Computed values

| Compound | Symmetry | Case | Functional | Remark | Result |
|---|---|---|---|---|---|
| bare CoSi2(111), ending in a Si-Co-Si trilayer | - | surface Si atom (bonded to 3 Co and Si, and to N of the adsorbate; 0.1 Å above the adsorbate-free surface's top heavy atom) beside reacted SiH3(NEt2) (split into C4H12NSi (on Co and Si) and H (on Co and Si)), coverage 0.91 per nm² | r2SCAN on r2SCAN+rVV10 geometries | other products may be lower | Bader charge of Si (ground state) 0.94 e; Bader charge of Si (with the core hole, counting its charge) 0.07 e |
| alpha-quartz SiO2 | P3221 | interstitial H, charge +1 | r2SCAN | - | Bader charge of Si (mean over 2 atoms 2.9 Å from the defect's centre) 3.23 e; Bader charge of O (one atom 2.9 Å from the defect's centre) -1.62 e; Bader charge of O (mean over 2 atoms 3.2 Å from the defect's centre) -1.61 e; Bader charge of O (one atom 3.4 Å from the defect's centre) -1.61 e; Bader charge of O (mean over 2 atoms 3.5 Å from the defect's centre) -1.60 e |
| β-Si₃N₄ | - | vacancy-Mg pair (VN–MgSi), charge +1, on the N site with 3 Si at 1.73 Å, atom: Si with 3 N at 1.66 Å, 2.5 Å from the defect | r2SCAN | - | Bader charge of Si (ground state) 2.94 e; change in the Bader charge of Si (from the perfect crystal) -0.14 e |
| 4H-SiC | - | carbon divacancy (VC–VC), 4H structure, net charge +2, on one carbon site having 4 silicon atoms 1.89 Å away and another having 4 between 1.88 and 1.90 Å away | r2SCAN | the vacancy's electrons may be shared out unevenly | Bader charge of Si (one atom 3.3 Å from the defect's centre) 2.06 e; Bader charge of C (mean over 2 atoms 3.4 Å from the defect's centre) -2.69 e; Bader charge of C (mean over 4 atoms 4.0 Å from the defect's centre) -2.69 e; Bader charge of C (one atom 4.5 Å from the defect's centre) -2.67 e |
| p(2×2)-O/Ir(111) (0.25 ML, fcc hollow) | - | Si atom (in H4NSi3; bonded to H and N, and to 2 Ir of the surface) of reacted trisilylamine (split into H4NSi3 (on Ir and O) and 5 × H (on Ir)), adsorbate coverage of 0.98 per nm² | r2SCAN on r2SCAN+rVV10 geometries | other products may be lower | Bader charge of Si (ground state) 2.42 e; Bader charge of Si (with the core hole, counting its charge) 1.31 e; adsorbate's gain of Bader electrons with the core hole (which overstates the charge transfer) 1.71 |
| bare Ru(0001) surface | - | Si atom (in C5H16NSi2; bonded to N and 2 C, and to Ru of the surface) of reacted SiMe3(NHSiMe3) (split into C5H16NSi2 (on Ru) and CH3 (on Ru)), adsorbate coverage of 0.99 per nm² | r2SCAN on r2SCAN+rVV10 geometries | other products may be lower | Bader charge of Si (ground state) 2.21 e; Bader charge of Si (with the core hole, counting its charge) 1.45 e; adsorbate's gain of Bader electrons with the core hole (which overstates the charge transfer) 0.99 |
| gaseous bis(diethylamino)silane (SiH2(NEt2)2) | - | Si atom (bonded to 2 H and 2 N), isolated molecule | r2SCAN on r2SCAN+rVV10 geometries | - | Bader charge of Si (ground state) 2.87 e; Bader charge of Si (with the core hole, counting its charge) 2.47 e |
| clean, dimerized Si₀.₅Ge₀.₅(100) with p(2x2) dimer buckling | - | surface Si atom (bonded to 3 Ge, and to C of the adsorbate; 0.4 Å below the adsorbate-free surface's top heavy atom) beside reacted AlMe3 (split into C2H6Al (on Ge and Si) and CH3 (on Si)), adsorbate coverage of 0.82 per nm² | r2SCAN on r2SCAN+rVV10 geometries | one random arrangement of the alloy; other products may be lower | Bader charge of Si (ground state) 1.05 e; Bader charge of Si (with the core hole, counting its charge) 0.02 e |
| H-covered Si(100)-p(2×1) with all dimers doubly occupied (one H per dimer Si) | - | surface Si atom (bonded to 3 Si, and to B of the adsorbate; level with the adsorbate-free surface's top heavy atom) beside the adsorbed product of the step Si-H* + B2H6 → Si-B2H5* + H2, adsorbate coverage of 0.85 per nm² | r2SCAN on r2SCAN+rVV10 geometries | the product may have lower forms | Bader charge of Si (ground state) 0.55 e; Bader charge of Si (with the core hole, counting its charge) -1.22 e |
| Mo2N | I41/amd | Si migration by the interstitial mechanism | r2SCAN | - | Bader charge of Si (at the transition state) -0.17 e; magnetic moment of Si (at the transition state) 0.0 μB; relaxation volume (at the transition state) 20.6 Å³; shortest Si-Mo distance (at the transition state) 2.29 Å; shortest Si-N distance (at the transition state) 2.83 Å |
| bare Mo(110) surface | - | Si atom (in SiH; bonded to H, and to 4 Mo of the surface) of reacted SiH2 (split into SiH (on Mo) and H (on Mo)), adsorbate coverage of 0.89 per nm² | r2SCAN on r2SCAN+rVV10 geometries | other products may be lower | Bader charge of Si (ground state) 0.34 e; Bader charge of Si (with the core hole, counting its charge) -0.38 e; adsorbate's gain of Bader electrons with the core hole (which overstates the charge transfer) 1.37 |
| bare C54-TiSi2(001) | - | surface Si atom (bonded to H, Si and 4 Ti; level with the adsorbate-free surface's top heavy atom) beside reacted AsH3 (split into AsH2 (on Si and Ti) and H (on Si and Ti)), coverage 0.64 per nm² | r2SCAN on r2SCAN+rVV10 geometries | the thin slab distorts; the surface is metastable, as it has a lower form; other products may be lower | Bader charge of Si (ground state) 0.00 e; Bader charge of Si (with the core hole, counting its charge) -0.65 e |
| bare Co(0001) surface | - | Si atom (bonded to N and 3 C) of intact adsorbed SiMe3(NMe2), adsorbate coverage of 1.19 per nm² | r2SCAN on r2SCAN+rVV10 geometries | the hole is probably overscreened in this small cell | Bader charge of Si (with the core hole, counting its charge) 2.06 e; adsorbate's gain of Bader electrons with the core hole (which overstates the charge transfer) 0.38 |
| bare NiSi(010), in the setting Pnma, whose b is the shortest axis | - | surface Si atom (bonded to 4 Ni and Si, and to Al of the adsorbate; 0.1 Å above the adsorbate-free surface's top heavy atom) beside reacted AlH3(NMe3) (split into C3H11AlN (on Ni and Si) and H (on Si)), coverage 0.89 per nm² | r2SCAN on r2SCAN+rVV10 geometries | the thin slab distorts; the surface is metastable, as it has a lower form; other products may be lower | Bader charge of Si (ground state) -0.32 e; Bader charge of Si (with the core hole, counting its charge) -0.93 e |
| amorphous Si2N2O with 1.7 NH2, 3.4 OH and 3.4 NH per nm² | - | surface Si atom (bonded to O and 2 N, and to O of the adsorbate; 2.1 Å below the adsorbate-free surface's top heavy atom) beside reacted MeCHO (turned into C2H6NO (with NH2 from the slab, on Si)), adsorbate coverage of 0.85 per nm² | r2SCAN on r2SCAN+rVV10 geometries | one small patch, and a learned potential made the glass; the surface is metastable, as it has a lower form; other products may be lower | Bader charge of Si (ground state) 3.14 e; Bader charge of Si (with the core hole, counting its charge) 3.18 e |
| uncovered, distorted (100) face of TaN in its cubic phase | - | Si atom (in C3H9Si; bonded to 3 C, and to N of the surface) of reacted SiHMe3 (split into C3H9Si (on N) and H (on Ta)), adsorbate coverage of 0.65 per nm² | r2SCAN on r2SCAN+rVV10 geometries | the thin slab distorts; the surface is metastable, as it has a lower form; other products may be lower | Bader charge of Si (ground state) 2.84 e; Bader charge of Si (with the core hole, counting its charge) 2.10 e; adsorbate's gain of Bader electrons with the core hole (which overstates the charge transfer) 0.57 |
| bare NiAl(110) | - | Si atom (bonded to H and N, and to 2 Ni of the surface) of intact adsorbed SiH3(NiPr2), coverage 1.08 per nm² | r2SCAN on r2SCAN+rVV10 geometries | partly dissociated, with a bond stretched by over 18% | Bader charge of Si (ground state) 2.12 e; Bader charge of Si (with the core hole, counting its charge) 1.08 e; adsorbate's gain of Bader electrons with the core hole (which overstates the charge transfer) 1.56 |
| amorphous Al₂O₃ with a surface fluorine density of 7.2 nm⁻² | - | Si atom (bonded to 4 F, and to O of the surface) of intact adsorbed SiF4, adsorbate coverage of 0.90 per nm² | r2SCAN on r2SCAN+rVV10 geometries | one small patch, and a learned potential made the glass; the surface is metastable, as it has a lower form; at best metastable, as a reacted form is lower; a bond of the surface opens | Bader charge of Si (ground state) 3.27 e; Bader charge of Si (with the core hole, counting its charge) 3.54 e; adsorbate's gain of Bader electrons with the core hole (which overstates the charge transfer) 0.32 |
| HfSiO₄ | I4₁/amd | vacancy-N pair (VO–NO), in the q = +1 charge state | r2SCAN | - | Bader charge of Si (one atom 4.6 Å from the defect's centre) 3.18 e; Bader charge of O (one atom 5.4 Å from the defect's centre) -1.45 e; Bader charge of O (one atom 5.7 Å from the defect's centre) -1.50 e |
| bare Rh(111) | - | Si atom (in Cl2Si; bonded to 2 Cl, and to 3 Rh of the surface) of reacted SiH2Cl2 (split into Cl2Si (on Rh) and 2 × H (on Rh)), coverage 1.01 per nm² | r2SCAN on r2SCAN+rVV10 geometries | other products may be lower | Bader charge of Si (ground state) 2.01 e; Bader charge of Si (with the core hole, counting its charge) 1.00 e; adsorbate's gain of Bader electrons with the core hole (which overstates the charge transfer) 1.59 |
| Si on W's site in amorphous W2C | - | mean over sites | r2SCAN | a learned potential made the glass | Bader charge of Si 0.53 e; Bader volume of Si 11.6 Å³; magnetic moment of Si 0.0 μB; distance from Si to its nearest atom 2.11 Å |